First-principles data

Within DFT-PBEsol, wurtzite ZnO with Ca on 25% of the cation sites ((0001) film at -2% biaxial strain, one quasi-random Zn36Ca12O48 cell) (remark: the same calculation in r2SCAN+rVV10 missed its lab check) is found to have an optical permittivity perpendicular to c of 4.36 and an optical permittivity along c of 4.46. Within r2SCAN+rVV10, wurtzite GaN co-doped with Be (16.7% of cation sites) and Hf (16.7% of cation sites) (zero external stress, random alloy modelled by one Ga$_{32}$Be$_8$Hf$_8$N$_{48}$ SQS) (remark: this method missed its lab check) is found to have an optical permittivity perpendicular to c of 5.73 and an optical permittivity along c of 5.91. wurtzite GaN with Be on 25% of the cation sites and Ge on 25% of the cation sites (stress-free, one quasi-random Ga24Be12Ge12N48 cell) was studied in DFT-HSE06 (remark: the same calculation in r2SCAN+rVV10 missed its lab check), where its optical permittivity perpendicular to c equals 5.01 and its optical permittivity along c equals 5.15. Si-substituted wurtzite Zn$_{0.67}$Mg$_{0.33}$O (cation-site fraction 4.17%) with compensating cation vacancies (cation-site fraction 4.17%) (zero external stress, random alloy modelled by one Zn$_{28}$Mg$_{16}$Si$_2$O$_{48}$ SQS) was studied in DFT (LDA) (remark: the same calculation in r2SCAN+rVV10 missed its lab check), where its optical permittivity perpendicular to c equals 3.84 and its optical permittivity along c equals 3.91. Within DFT-HSE06, wurtzite AlN co-doped with Be (4.17% of cation sites) and Ti (4.17% of cation sites) (zero external stress, random alloy modelled by one Al$_{44}$Be$_2$Ti$_2$N$_{48}$ SQS) (remark: the same calculation in r2SCAN+rVV10 missed its lab check) is found to have an optical permittivity perpendicular to c of 4.29 and an optical permittivity along c of 4.50. wurtzite GaN with Mg on 12.5% of the cation sites and Sn on 12.5% of the cation sites (stress-free, one quasi-random Ga36Mg6Sn6N48 cell) was studied in r2SCAN+rVV10 (remark: this method missed its lab check), where its optical permittivity perpendicular to c equals 5.64 and its optical permittivity along c equals 5.87.